First-principles data

Within r2SCAN+rVV10, the short-circuited NiSi2/o-ZrO2/NiSi2 heterostructure (polar Pca2_1 phase, Ni-terminated electrodes, all layers (001)-oriented) (8 cation planes in the film, lattice mismatch taken up by straining the CaF2-type NiSi2, sharp-interface monodomain model, polarization relative to the cubic fluorite parent) (remark: not checked against measurements) is found to have a lower principal strain of the electrode to fit the film (positive if tensile) of -5.8 % and a higher principal strain of the electrode to fit the film (positive if tensile) of -1.9 %.
an isolated slab with 8 metal-atom layers built from bulk ferroelectric Pca21 Hf0.5Zr0.5O2 in the (110) orientation (peroxide-forming O adatoms at a coverage of 3 per 37 Å² on each side, polar axis along [001], Hf and Zr on alternating planes) was studied in PBEsol on r2SCAN+rVV10 geometries (remark: not checked against measurements), where its surface energy (mean of both faces, relative to the crystal and free O2 at 0 K) equals 2.06 J/m2, its energy relative to the bulk monoclinic (P21/c) phase and free O2 at 0 K equals 647.7 meV per cation, its energy of the crystal that it was cut from relative to the bulk monoclinic (P21/c) phase equals 55.8 meV per cation, its energy change from the bare film (per O added as a peroxide, taking up O2, negative if favorable) equals 0.360 eV and its magnitude of the difference between its faces' vacuum levels equals 0.36 eV.
Within scalar-relativistic r2SCAN, an isolated neutral Kr–Cs atom pair (lowest-lying state found, taken as positive with the positive pole at Cs) is found to have a dipole moment (3.5 Å apart) of -1.57 D and a dipole moment (3.75 Å apart) of -1.45 D.
Within r2SCAN meta-GGA, an O vacancy (charge +1; the missing O was bonded to 4 In; nearest metals In at 1.7 Å, In at 2.4 Å, In at 2.5 Å, In at 2.8 Å and Zn at 3.6 Å) in amorphous InZnO_x (In/Zn = 2/1) (remark: not checked against measurements; a learned potential made the glass; it may ionize in a larger cell; this form is never the stable one in HSE06) is found to have a standard deviation of the whole ESR pattern from In, Ga and H hyperfine splittings of 371.3 mT, a standard deviation of the whole ESR pattern from In, Ga and H hyperfine splittings (without the nucleus that adds most) of 19.5 mT and a participation ratio of the spin (as a share of a cell of about 170 atoms) of 0.044.
the formation of HCl* and Zn* from ZnCl* and H* on Rh(111) was studied in rev-vdW-DF2 (remark: this method puts whole depositions too far uphill), where its reaction energy (each species adsorbed separately) equals 1.28 eV.
Within RPBE//r2SCAN+rVV10, the reaction O-H* + O-AlMeCl* → (O)2AlCl* + CH4 (later ligand exchange; following O-H* + AlMe2Cl → O-AlMeCl* + CH4; the grafted Al is bonded to one O and one OH of the surface) on a-SiO2 surface, OH coverage 4.1 nm⁻² (cell cross-section 1.45 nm² parallel to the surface) (remark: r2SCAN+rVV10 missed its lab check on barriers; one patch of a glass that a learned potential made) is found to have an activation barrier of 1.29 eV and a reverse barrier (from the adsorbed products) of 1.48 eV.
A surface Ru atom (bonded to 12 Ru; 2.0 Å below the surface's top heavy atom; one of 16 alike) of uncovered (0001) face of ruthenium was studied in r2SCAN+rVV10, where its shortest bond length Ru-Ru equals 2.57 Å and its longest bond length Ru-Ru equals 2.70 Å.
Within r2SCAN meta-GGA, interstitial Cl in Mo3Si (Pm-3n) (remark: a host atom left its site as it relaxed) is found to have a relaxation volume (216-site supercell) of 21.9 Å³, a distance from the defect atom to the nearest Si atom of 2.02 Å and a Bader charge of the Cl defect atom of -1.16 e.
The reaction SnH3* + H* → SnH2* + H2(g) (elimination from an adsorbed fragment; the group's H leaves with the other site's H) at the two atoms of one dimer (Ge-SnH3 and Ge-H) on (2×1)-reconstructed Si(001) slab with the remaining surface sites capped by H atoms (calculated in a cell of 2.36 square nanometers) was studied in HSE06-D3(BJ)//r2SCAN+rVV10 with a CCSD(T) cluster correction (remark: not checked against measurements), where its activation barrier equals 1.88 eV.
CoIn3 (P42/mnm) (r2SCAN-relaxed structure) was studied in r2SCAN meta-GGA, where its product ρλ of resistivity and mean free path (constant mean free path, along a) equals 45.0 ×10⁻¹⁶ Ω m², its product ρλ of resistivity and mean free path (constant mean free path, along c) equals 36.3 ×10⁻¹⁶ Ω m² and its product ρλ of resistivity and mean free path (constant mean free path, from the conductivity's mean over directions) equals 41.7 ×10⁻¹⁶ Ω m².
Within GGA-PBEsol, the band of the symmetric N-H stretch of weakly hydrogen-bonded NH2 bonded to Si (4 modes per cell) at the reacting site after the step N-H* + MoF6 → N-MoF5* + HF on β-Si3N4(0001) with 6.0 NH2 and 6.0 NH per nm² (1.5 nm² cell) (remark: such values missed their lab check in r2SCAN+rVV10; the product may have lower forms) is found to have a harmonic wavenumber (intensity-weighted mean) of 3407 cm-1.
thermal ALD of TiSi films on a (210)-oriented, Si-terminated TiSi substrate (b < c < a) by successive exposures to TiI4 and SiH3N(CH3)2 (doses: 10 Pa for 2 s then 100 Pa for 10 s, with 5 s purges) was studied in a mean-field microkinetic model on RPBE//rev-vdW-DF2 (worse than guessing on published processes) (remark: this model missed its lab check; saturation is unsure, as dense layers rebuild the surface; no growth of TiSi; that may be false, as this functional puts deposition too far uphill; the amount may depend on the film's assumed reach), where its net Si growth per cycle (400 °C) equals 0.00 atoms/nm² and its net Ti growth per cycle (400 °C) equals 0.00 atoms/nm².
Within r2SCAN meta-GGA, 3C-SiC (F-43m) with As on 3.7% of the Si sites (1.8×10²¹ cm⁻³) (periodic array of neutral dopants, at the undoped r2SCAN lattice, no spin-orbit coupling) (remark: the same calculation in HSE06 missed its lab check) is found to have an optical effective mass (undoped host with as many electrons in rigid bands) of 0.381 m_e and a unscreened plasma energy (undoped host with as many electrons in rigid bands) of 2.55 eV.
(001)-oriented polar orthorhombic Hf0.5Zr0.5O2 (space group Pca2_1) between short-circuited (110)-oriented molybdenum electrodes (8 cation layers thick, ordered alloy, bcc Mo strained to match the film, abrupt interfaces, single domain, polarization relative to cubic fluorite, 1/2 extra F per outermost cation at the top interface, P pointing away from that interface) was studied in HSE06 band edges on the r2SCAN+rVV10 line-up (remark: this method missed its lab check), where its electron barrier (interface that the polarization points away from) equals 1.83 eV, its electron barrier (interface that the polarization points toward) equals 1.93 eV, its hole barrier (interface that the polarization points away from) equals 3.93 eV and its hole barrier (interface that the polarization points toward) equals 3.82 eV.
Within HSE06 hybrid DFT, F at an interstitial site in a-Ga2O3 (site where it relaxes to a fluoride ion in charge state -1, F coordinated to two Ga atoms at 1.86 and 2.23 Å, EF at the CBM, relative to ½F2) (remark: a learned potential made the glass; not checked against measurements; one site in one model) is found to have a formation energy (charge -1) of -3.42 eV.
An O atom (bonded to 1 In, 1 Ga and 1 Zn; 3.86 Å from the defect) at an O vacancy (charge 0; the missing O was bonded to 4 In; nearest metals In at 1.9 Å, In at 2.2 Å, In at 2.6 Å, In at 2.7 Å and Zn at 3.2 Å) in amorphous In-Ga-Zn-O (In:Ga:Zn = 2:1:1) was studied in r2SCAN meta-GGA (remark: such values missed their lab check; a learned potential made the glass), where its quadrupole coupling C_Q of ¹⁷O equals 3.91 MHz and its field-gradient asymmetry η equals 0.71.